Task: estimate the LAK result for gaspéite (NiCO3).
Answer: formation energy -1.55 eV per atom
Experimentally, NiCO3 (R-3c) has a formation enthalpy of -689.1 kJ/mol (single crystal, 298 K).